| formula | symmetry | case | method | result |
|---|---|---|---|---|
| ZrHf2S3Se3 | P31m | - | optB86b-vdW | mh* (harmonic average over directions) 0.293 m₀ |
| CuSr2Ba | R3m | Sc on the Sr site (site 1 of 2), sublattice concentration 1/14 | r2SCAN | substitution energy E_sub 0.71 eV |